Simulation summary

The band of the bend of SiH bonded to three Si (8 modes per cell) at the reacting site before the step Si-H* + RuCp2 → Si-Ru(C5H5)* + CpH on Si(100)-(2×1), with one H on each dimer atom (1.2 nm² cell) was studied in DFT (PBEsol) (remark: not checked against measurements; rough, from few k-points), where its IR intensity per cell summed over both in-plane directions equals 2300 km/mol. Within DFT (PBEsol), the band of the bend of OH bonded to Si (the 2nd highest in wavenumber of 3 such; one mode per cell) at the reacting site before the step O-H* + SiH3(NiPr2) → O-SiH3* + HNiPr2 on amorphous SiO2 with 4.1 OH/nm² (1.5 nm² surface cell) (remark: not checked against measurements; one small patch, and a learned potential made the glass) is found to have an I_IR per cell (E ⊥ surface) of 1.1 km/mol.